DFT results

compound & space group & case & theory & result \\
\hline
LiThNSe & R-3m & - & DFT (r2SCAN) & harmonic mean of the directional hole effective masses 1.027 m_e \\
Sr-Mg-Ga-Al compound SrMgGaAl2 & Imm2 & - & DFT (LDA) & formation enthalpy -0.33 eV/atom \\
MgSnBr6 (magnesium tin bromide) & R-3 & (0001) plane strained biaxially by +1.5% & DFT (r2SCAN) & minimum optical phonon frequency ω_min at the Γ point (imaginary modes negative) 54.84 1/cm; average high-frequency dielectric constant 4.399; zero-frequency electronic refractive index (directional average) 2.097 \\
In4Ga2P3As3 & P3m1 & - & DFT (r2SCAN) & minimum optical phonon frequency ω_min at the Γ point (imaginary modes negative) 32.74 1/cm; directionally averaged lattice thermal conductivity κL at 300 K 17.34 W/(m K); 300 K lattice thermal conductivity (LTC) transverse to the c axis 19.43 W/(m K); mean phonon thermal conductivity κph at 300 K, excluding phonon-isotope scattering 17.45 W/(m K) \\
K2MnCl4Br2 & I4/mmm & +2.4% biaxial strain in the (001) plane, other dimensions held & DFT (LDA) & net spin moment 0.33 μ_B/atom \\
Y2MoO6 & I-42m & - & DFT-PBEsol & minimum optical phonon frequency ω_min at the Γ point (imaginary modes negative) 71.93 1/cm; average high-frequency dielectric constant 4.163; zero-frequency electronic refractive index (directional average) 2.040; birefringence n∥ − n⊥ relative to the optic axis -0.028 \\
SrVF6 (strontium vanadium fluoride) & R-3m & (11-20) plane strained biaxially by -1% & PBEsol+U & highest spin moment of any atom 0.970 μ_B \\
WVN2 (tungsten vanadium nitride) & P-6 & - & rev-vdW-DF2 & average DOS within approximately ±0.4 eV of the Fermi level 0.477 states/eV per atom \\
CdZn5S6 (cadmium zinc sulfide) & Pmm2 & - & DFT-PBEsol & calculated Eg 1.77 eV \\
Ta-Co-Al compound TaCo2Al & P4/mmm & - & hybrid DFT (HSE06) & C13 144.1 GPa; C33 380.6 GPa; C44 124.5 GPa; Poisson's ratio from the Hill-averaged bulk and shear moduli 0.297; longitudinal wave speed cL in a polycrystal 5.779 km/s; transverse elastic wave velocity in the polycrystal 3.103 km/s \\
chalcopyrite MgGeP2 & - & - & DFT-PBEsol & Voigt–Reuss–Hill shear modulus 30.32 GPa; VRH Young's modulus 79.30 GPa; C11 106.1 GPa; C12 51.41 GPa; C13 57.68 GPa; C33 78.53 GPa \\
Rh5Ni & P4/mmm & - & SevenNet-0 (machine-learned potential) & atomic volume 13.8 Å³/atom \\